Computed values

rev-vdW-DF2 gives Ga substituted for one N atom 0.8 Å below the N-terminated ε-TaN(10-11) surface (Ga does not stay on-site when relaxed) a height of Ga above the clean surface's top atoms of 0.61 Å, a displacement of Ga from the lattice site of 1.55 Å, a distance from Ga to the nearest N of 2.16 Å, a distance from Ga to the nearest Ta of 2.65 Å, a Bader charge of Ga of -0.16 e and a largest displacement of a host atom of 0.16 Å.